| Crystal | Symmetry | measured | Theory | Remark | Result |
|---|---|---|---|---|---|
| 2H-WSe2 | - | WSe2 (P63/mmc): Young's modulus = 258.6 GPa (monolayer) | r²SCAN+rVV10 | - | Voigt–Reuss–Hill shear modulus 37.57 GPa; VRH-averaged elastic modulus E 90.75 GPa; elastic stiffness constant C11 201.8 GPa; elastic stiffness constant C12 42.81 GPa; elastic stiffness constant C13 11.01 GPa |
| ordered ZnSe0.5Te0.5 | P3m1 | - | Stillinger-Weber (force field) | - | Voigt–Reuss–Hill shear modulus 32.73 GPa; VRH-averaged elastic modulus E 86.17 GPa; elastic stiffness constant C11 132.4 GPa; elastic stiffness constant C12 63.30 GPa; elastic stiffness constant C13 49.15 GPa; elastic stiffness constant C33 118.8 GPa |
| PtAgCu2 | Pmm2 | - | PET-OMat-S (machine-learned potential) | - | Voigt–Reuss–Hill shear modulus 44.17 GPa; VRH-averaged elastic modulus E 119.9 GPa; ν_VRH 0.357; longitudinal wave speed c_L in a polycrystal 4.022 km/s; isotropic aggregate V_S 1.894 km/s; Debye temperature derived from elastic moduli 260.3 K |
| CdAlInTe4 | I-4 | - | PET-MAD-S 1.6 (machine-learned potential) | - | Voigt–Reuss–Hill shear modulus 16.04 GPa; VRH-averaged elastic modulus E 40.24 GPa; elastic stiffness constant C11 40.03 GPa; elastic stiffness constant C12 20.33 GPa; elastic stiffness constant C13 21.02 GPa; elastic stiffness constant C33 40.90 GPa |
| YSc2N3 | P-3m1 | - | MACE-MPA-0 (machine-learned potential) | - | Voigt–Reuss–Hill shear modulus 145.8 GPa; VRH-averaged elastic modulus E 347.2 GPa; elastic stiffness constant C11 381.0 GPa; elastic stiffness constant C12 91.43 GPa; elastic stiffness constant C13 87.29 GPa; elastic stiffness constant C33 390.9 GPa |
| MnCoF4 | Cmmm | - | CHGNet 0.3.0 (machine-learned potential) | - | Voigt–Reuss–Hill shear modulus 19.82 GPa; VRH-averaged elastic modulus E 54.67 GPa; ν_VRH 0.379; longitudinal wave speed c_L in a polycrystal 5.008 km/s; isotropic aggregate V_S 2.209 km/s; Debye temperature derived from elastic moduli 316.2 K |
| Hf3Sn3N8 | R3 | - | PET-OMat-S (machine-learned potential) | - | Voigt–Reuss–Hill shear modulus 36.57 GPa; VRH-averaged elastic modulus E 100.0 GPa; elastic stiffness constant C11 189.7 GPa; elastic stiffness constant C12 97.82 GPa; elastic stiffness constant C13 90.60 GPa; elastic stiffness constant C33 197.2 GPa |
| 1T-ZrSe2 | P-3m1 | - | GFN1-xTB (tight binding) | doubtful: it relaxed to a cell whose proportions differ from the given one's by over 8% | Voigt–Reuss–Hill shear modulus 15.94 GPa; VRH-averaged elastic modulus E 42.35 GPa; total-energy difference E − E_P21/c 66.68 meV atom⁻¹; ν_VRH 0.328 |